{"compound": "ferroelectric Pca2_1 Hf0.5Zr0.5O2(111) film sandwiched between Ru(0001) electrodes under short-circuit conditions", "system": "6 cation planes thick, ordered alloy, hcp Ru strained to fit the film, abrupt single-domain model, polarization counted from cubic fluorite, with 1/2 H added for each outermost cation at its top interface, polarized toward the top interface, at the interface that the polarization points away from", "method": "r2SCAN+rVV10", "remark": "not checked against measurements", "areal density of contacts between oxygen in the film and ruthenium in the electrode [per nm²]": 11.0, "shortest O(film)–Ru(electrode) distance [Å]": 1.98, "average O(film)–Ru(electrode) contact distance [Å]": 2.18, "areal density of contacts between zirconium in the film and ruthenium in the electrode [per nm²]": 17.7, "shortest Zr(film)–Ru(electrode) distance [Å]": 2.95, "average Zr(film)–Ru(electrode) contact distance [Å]": 3.44}